{"formula": "HfZrTiS6", "sg": "R3", "case": "sheet, 1 layer", "xc": "GLLB-SC", "CBM effective mass [m0]": 0.59}
{"formula": "Sb3AsO6", "sg": "P21", "xc": "PBE+D3(BJ)", "remark": "doubtful", "CBM effective mass [m0]": 1.08}
{"formula": "Zn₄Si₃GeN₈", "sg": "No. 1", "xc": "PBE+D3(BJ)", "CBM effective mass [m0]": 0.29}
{"formula": "Mg₃Zn₂O₅", "sg": "No. 12", "xc": "GGA-PBEsol", "CBM effective mass [m0]": 0.28}
{"formula": "ScGaO₃", "sg": "No. 155", "xc": "GGA-PBEsol", "CBM effective mass [m0]": 0.44}
{"formula": "Mo₅Se₇Te₃", "sg": "No. 8", "xc": "PBE+D3(BJ)", "remark": "doubtful", "CBM effective mass [m0]": 0.54}
{"formula": "HfSSe", "sg": "No. 12", "case": "2D slab, 5-layer", "xc": "PBE+D3(BJ)", "remark": "doubtful", "CBM effective mass [m0]": 0.33}
{"formula": "orthorhombic GeSe", "case": "2D slab, 3-layer", "xc": "GGA-PBE", "remark": "doubtful", "CBM effective mass [m0]": 0.16}
{"formula": "MgCd₂Cl₆", "sg": "No. 162", "case": "2D slab, 2-layer", "xc": "r2SCAN+D3(BJ)", "CBM effective mass [m0]": 0.44}
{"formula": "InGaSe₂", "sg": "No. 164", "xc": "LDA", "remark": "doubtful: the gap is so narrow that the bands may be inverted", "CBM effective mass [m0]": 0.06}
{"formula": "ScGaAl₂O₆", "sg": "No. 146", "xc": "LDA", "CBM effective mass [m0]": 0.49}
{"formula": "GaAlSbAs", "sg": "Cm", "xc": "GGA-PBE", "remark": "doubtful", "CBM effective mass [m0]": 0.04}